| Formula | Symmetry | System | Method | Remark | Result |
|---|---|---|---|---|---|
| 4H-silicon carbide | P6_3mc, #186 | Mo atom occupying a Si lattice site, quasi-cubic Si site, spin moment 1 μB in charge state +1 and 2 μB in charge state 0 | DD-r²SCAN | - | mass-weighted displacement ΔQ between charge states +1 and 0 0.61 amu^½ Å; maximum ionic displacement between the +1 and 0 charge states 0.06 Å |
| amorphous indium-gallium oxide (2:1 In:Ga) | - | O atom (bonded to 2 In and 1 Ga; to 3 In and 1 Ga without the defect; 3.94 Å from the defect) at interstitial H (charge +1; as a hydroxyl; nearest metals In at 2.6 Å, In at 2.6 Å, In at 2.9 Å, In at 3.2 Å and Ga at 3.4 Å) | HSE06 on r²SCAN geometries | such values missed their lab check; a learned potential made the glass | ¹⁷O C_Q 4.58 MHz |
| gas-phase dissociation AlMe(O2CH) → AlMe + O2CH | - | - | r²SCAN-D4//ωB97X-D3(BJ) | not checked against measurements | bond dissociation energy at 0 K 4.24 eV |
| a-SiO2 slab with 4.1 surface OH per nm² | - | reaction [C4H7O2]* + MoO2Cl2 → Cl* + [C4H7O2]MoO2Cl at a full inhibitor layer of butanoic acid (bound by nPrCOOH + OH* → C4H7O2* + H2O; 3.4 per nm²), less one molecule per cell,, simulation cell cross-section 1.45 nm² | HSE06-D3(BJ)//r²SCAN+rVV10 | not checked against measurements; one patch of a glass that a learned potential made; the separated products may be too high; the slab has a lower form | reaction energy from the separated reactants to the separated products 0.75 eV |
| gaseous Si(OMe)2(OEt) | - | name: ethoxodimethoxosilicon | ωB97M-V//ωB97X-D3(BJ) | - | contribution of silicon 3p atomic orbitals to the molecular orbital holding the excess electron in the relaxed anion 38 %; contribution of silicon 3s atomic orbitals to the molecular orbital holding the excess electron in the relaxed anion 30 %; contribution of oxygen 2p atomic orbitals to the molecular orbital holding the excess electron in the relaxed anion 20 %; contribution of carbon 2p atomic orbitals to the molecular orbital holding the excess electron in the relaxed anion 4 %; root-mean-square radius of the excess electron's orbital at the optimized anion geometry 1.8 Å |
| Mo native oxide, modeled as a-MoO3 with 4.1 OH/nm² | - | reaction O-H* + SiMe3(NMe2) → O-SiMe3* + HNMe2 (SiMe3(NMe2) = (dimethylamino)trimethylsilane), simulation cell cross-section 1.46 nm² | HSE06-D3(BJ)//r²SCAN+rVV10 | not checked against measurements; one patch of a glass that a learned potential made | reaction energy from the separated reactants to the separated products -1.01 eV |
| polar orthorhombic (Pca21) Hf0.5Zr0.5O2 with La on 6.25% of the cation sites and Ta on 6.25% of the cation sites | - | stress-free, one quasi-random Hf14Zr14La2Ta2O64 cell, uniform polarization reversal with oxygen crossing the cation planes, through Pbcm | r²SCAN+rVV10 | this method missed its lab check; real films switch at far lower fields | theoretical intrinsic coercivity from the steepest slope of the polarization-reversal path, forward 15.9 MV/cm; backward-switching intrinsic E_c, from the steepest gradient of the energy–polarization path 15.1 MV/cm |
| free-standing HfO2 slab (parent phase: tetragonal P42/nmc, orientation: (001), cation layers: 6) | - | indices for (a, b, c) = (3.6, 3.6, 5.2) Å, 2 NH3(ads) per 25 Å² on each side | PBEsol on r²SCAN+rVV10 geometries | not checked against measurements; it may have no barrier to the lower form; only metastable | surface formation energy (mean of both faces, relative to the crystal and free NH3 at 0 K) 0.45 J/m^2; relative energy ΔE taking the bulk m-phase (P21/c) and isolated NH3 at 0 K as zero 253.3 meV per cation; E_ads per NH3 on the clean slab (negative if exothermic) -0.790 eV |
| ScBr3 + SiH2Cl2 → ScBr2Cl + SiH2BrCl (gas-phase ligand exchange) | - | - | transition-state theory with Eckart tunneling on r²SCAN-D4//ωB97X-D3(BJ) | not checked against measurements | log10(k_∞/cm³ molecule⁻¹ s⁻¹) at 100 °C -16.4; log10(k_∞/cm³ molecule⁻¹ s⁻¹) at 200 °C -16.0; log10(k_∞/cm³ molecule⁻¹ s⁻¹) at 300 °C -15.8; log10(k_∞/cm³ molecule⁻¹ s⁻¹) at 400 °C -15.6 |
| gas-phase dissociative ionization e⁻ + HfCl3(SMe) → HfCl3⁺ + SMe + 2 e⁻ | - | - | r²SCAN-D4//ωB97X-D3(BJ) | not checked against measurements | 0 K thermochemical threshold energy 11.59 eV |
| reactant adduct in the vapor-phase ligand-exchange step AlH(CH3)2 + BH3 → AlH2(CH3) + BH2CH3 | - | singlet spin state | ωB97X-D3(BJ) | - | B-C internuclear distance for the bond formed in going from reactants to products 3.50 Å; Mayer bond order (MBO) of the B–C bond created during the reaction 0.00 |
| homogeneous gas reaction in which RhCl(CO)2 oxidatively adds Si2H6 to afford Rh(SiH3)2Cl(CO)2 | - | - | ωB97X-D3(BJ) | - | product Si-Si distance (bond broken in the reaction) 2.83 Å; bond order (Mayer) of the cleaved silicon–silicon bond in the reaction product 0.17; r(Rh–Si) for the bond formed in the product 2.33 Å; Mayer bond order of the new Rh-Si bond in the product 0.90; Hirshfeld charge of the rhodium atom in the product 0.18 e |